Calculated properties

BeGaMg (space group Pnma) | r2SCAN | magnetic moment per atom 0.00 μB/atom
AlNbPt (space group Cmcm) | r2SCAN | lowest antisite pair formation energy 0.30 eV
B5GeSi(31-1) (space group Cm) | r2SCAN (remark: may be polar) | E_surf 2.20 J m⁻²
NiCu11Ge4 (space group P21/m) | HSE06 | calculated E_gap 0.00 eV
Na3Dy4Cu24PtO32 (space group Cm) | r2SCAN+U | bulk elastic modulus 156 GPa
BaBiO6PbSb (space group P21) | r2SCAN | shear modulus μ 49 GPa | Young's modulus (Y) 125 GPa
BCo47FeSi23 (space group Pm) | r2SCAN | maximum on-site magnetic moment 2.74 Bohr magnetons | spontaneous magnetization 0.62 T | absolute value of the spin polarization at E_F 33 % | E(lowest non-FM order) − E(FM) 7 meV per magnetic atom
ScAl4N5 (space group R3m) | r2SCAN | formation energy -1.65 eV atom⁻¹
Al5As9In4 (space group I-4m2) | r2SCAN | crystal density 4.65 g/cm3 | signed distance to the hull of all other phases (positive above) 16 meV/atom
AlIrLa2O6(11-2) (space group P21/c) | r2SCAN | VBM depth below vacuum 4.80 eV
Ge2N4Te2TiZr11 (space group Pmm2) | r2SCAN | bulk elastic modulus 154 GPa
PdSr3 (space group Pnma) | r2SCAN+rVV10 | formation energy -0.33 eV atom⁻¹
KLaTe2 (space group R-3m) | the study of doping limits (r2SCAN+rVV10, against HSE06's band edges) | p-type doping limit above the VBM 0.28 eV | n-type Fermi-level pinning position below the conduction band edge -0.45 eV | max(n-type doping limit below CBM, p-type doping limit above VBM) 0.28 eV
NTh2 (space group R-3m) | r2SCAN | calculated E_gap 0.00 eV
Nb8O7N9 (space group P1) | r2SCAN | crystal density 6.30 g/cm3 | signed distance to the hull of all other phases (positive above) 74 meV/atom | E_coh 6.54 eV atom⁻¹
Mo2Si2Zn(221) (space group P4/mbm) | r2SCAN | E_surf 1.89 J m⁻²